Calculated properties

BC2V6 (R-3) by LDA (remark: doubtful: it includes the strain energy of another functional's geometry) => energy relative to the composition-weighted average of CV2 and BV2 in their P-3m1 forms 3.948 meV atom⁻¹